Simulation summary

## uranyl difluoride (UO₂F₂) in R3̄m
r²SCAN+D4 results
barrier to sliding: 2.76 meV/Å²
barrier to sliding, at the harder gap if there are two: 2.76 meV/Å²

## Ti₆YCl₁₆ in P3̄m1
r²SCAN+rVV10 results
barrier to sliding: 1.19 meV/Å²
barrier to sliding, at the harder gap if there are two: 1.19 meV/Å²